First-principles data

monoclinic Pt<sub>2</sub>SnBi<sub>3</sub> (Pm, No. 6) / r²SCAN+rVV10 / average interband dielectric loss factor ε″ over the 800–2500 nm band 34
Pd3Cu2Au7 (Fmmm) / r2SCAN / average interband dielectric loss factor ε″ over the 800–2500 nm band 14
tetragonal Y<sub>2</sub>NbIr<sub>4</sub>Ga<sub>3</sub> (P-4m2, No. 115) / r2SCAN / average interband dielectric loss factor ε″ over the 800–2500 nm band 32
La3Mg7Sn4 (C2/m) / r2SCAN / average interband dielectric loss factor ε″ over the 800–2500 nm band 32
tetragonal MgRh<sub>2</sub>Ga<sub>4</sub> (P4<sub>2</sub>/mnm, No. 136) / r2SCAN / average interband dielectric loss factor ε″ over the 800–2500 nm band 25
ScZr2Ru4Al (R-3m) / r2SCAN / average interband dielectric loss factor ε″ over the 800–2500 nm band 36
hexagonal Fe<sub>6</sub>ZnGe<sub>6</sub> (P6/mmm, No. 191) / r2SCAN / average interband dielectric loss factor ε″ over the 800–2500 nm band 46
orthorhombic TaRh<sub>3</sub>Zn<sub>2</sub> (Cmmm, No. 65) / r2SCAN / average interband dielectric loss factor ε″ over the 800–2500 nm band 29